Computed values

[r²SCAN (on a learned potential's structures, which DFT didn't relax again where its forces were small, with any size correction from that potential's own relaxations)] Na4Ca4La2O9 (Cmmm), ion: Na, by: vacancy, directions: 1: activation energy for sodium vacancy hopping = 0.77 eV
[r²SCAN+rVV10 (on a learned potential's structures, which DFT didn't relax again where its forces were small, with any size correction from that potential's own relaxations)] Na2CdSe2 (Pbcn), ion: Na, by: vacancy, directions: 1: activation energy for sodium vacancy hopping = 0.02 eV